HSEsol run on LiAl₃GeSb₂ (space group No. 44) finished: calculated least direct gap = 1.42 eV, density = 4.00 g/cm³, energy above competing phases = 38 meV/atom
r²SCAN run on Bi₄Sc₂In₆Ga₄O₂₁ (space group No. 8) finished: shear modulus = 49 GPa, Young's modulus = 130 GPa
HSE run on CdTe₂ (space group No. 58) finished: calculated least direct gap = 0.76 eV
Boltzmann equation in r2SCAN run on K₃TlZn₂Si₂Te₈ (space group No. 16), temperature: 300 finished: mean lattice thermal conductivity in r2SCAN at 300 K = 0.42 W/(m K), lattice thermal conductivity in its worst direction at 300 K by the Boltzmann equation in r2SCAN = 0.22 W/(m K), ratio of the best direction's lattice thermal conductivity to the worst's at 300 K by the Boltzmann equation in r2SCAN = 3.58, mean width of the phonons, as a share of their frequency, at 300 K by the Boltzmann equation in r2SCAN = 5.73 %, share of the lattice thermal conductivity that is tunnelling between modes at 300 K by the Boltzmann equation in r2SCAN = 28.64 %
r2SCAN+rVV10 run on Cs₅RbIn₂Bi₂As₂ (space group No. 12) finished: density = 5.00 g/cm³, cohesive energy = 2.34 eV/atom
HSE run on Cu₂ZnHfTe₄ (space group No. 111) finished: volume = 29.0 Å³/atom
r²SCAN run on Ra3Ac(BO3)3 (space group R-3) finished: net magnetic moment = 0.00 μB/atom
HSE run on BePtS₂ (space group No. 131) finished: calculated band gap = 1.85 eV
r²SCAN run on YCu₃Sc₂S₆ (space group No. 157) finished: calculated band gap = 1.26 eV
r2SCAN+U run on CsCuO (space group No. 142) finished: bulk modulus = 22 GPa
r2SCAN+U run on Ta₂V₄O₉ (space group No. 15) finished: density = 7.06 g/cm³, energy above competing phases = 39 meV/atom
r2SCAN+rVV10 run on Cs2InGaTe4 (space group I-42m) finished: calculated band gap = 1.35 eV
r²SCAN run on DyGaAl (space group No. 194) finished: shear modulus = 54 GPa, Young's modulus = 130 GPa
r²SCAN run on AlSi₄C₄N (space group No. 36) finished: density = 3.23 g/cm³, energy above competing phases = 13 meV/atom, cohesive energy = 6.30 eV/atom
r²SCAN run on InSnS₂ (space group No. 123) finished: bulk modulus = 61 GPa
PBE0 run on BaAl₄SnTe₈ (space group No. 5) finished: calculated least direct gap = 3.02 eV, calculated band gap with spin-orbit coupling = 2.55 eV, density = 4.83 g/cm³